Computed values

formula; symmetry; case; method; result
K2ScInO4; P-6m2; +2% biaxial strain in the (0001) plane, other dimensions held; r2SCAN; "energy relative to the unstrained cell 9.186 meV/atom; mean in-plane stress, positive in tension 5.293 GPa"
Hf₆NO; P3̄, no. 147; -1% isotropic strain within the (0001) plane; PET-MAD-S 1.6 (machine-learned potential); "energy relative to the unstrained cell 3.250 meV/atom; mean in-plane stress, positive in tension -3.096 GPa"
indium antimonide (InSb); -; +0.8% isotropic strain within the (110) plane; PBEsol; "energy relative to the unstrained cell 0.723 meV/atom; mean in-plane stress, positive in tension 0.644 GPa"
CoIr₉Ru₂; P4/mmm, no. 123; +1.2% isotropic strain within the (001) plane; PET-OMat-S (machine-learned potential); "energy relative to the unstrained cell 6.683 meV/atom; mean in-plane stress, positive in tension 6.182 GPa"
Al₂Cu₂InSc₂Sn; Cmmm, no. 65; +1.5% isotropic strain within the (100) plane; PET-MAD-S 1.6 (machine-learned potential); "energy relative to the unstrained cell 3.392 meV/atom; mean in-plane stress, positive in tension 1.963 GPa"
brookite titanium dioxide; Pbca, no. 61; applied [001]–[010] shear of +2.25%; GFN1-xTB (tight binding); "energy relative to the unstrained cell 0.928 meV/atom; shear stress 1.383 GPa"
CaYAg2Ga4; Amm2; -1.5% uniaxial strain along [100]; PET-MAD-S 1.6 (machine-learned potential); "energy relative to the unstrained cell 1.540 meV/atom; uniaxial stress, positive in tension -1.629 GPa"
F₃HLi₄; Pm3̄m, no. 221; +1.5% axial strain in the [111] direction; r2SCAN; "energy relative to the unstrained cell 0.596 meV/atom; uniaxial stress, positive in tension 2.229 GPa"